Ga3Ce3Ge2O10S3 (space group P-62c, no. 190) was studied in B3LYP, where its theoretical band gap equals 3.29 eV.
layered CoLiO2 (space group R-3m, no. 166) (using the r2SCAN+U-optimized structure) was studied in evGW0, where its theoretical band gap equals 3.41 eV.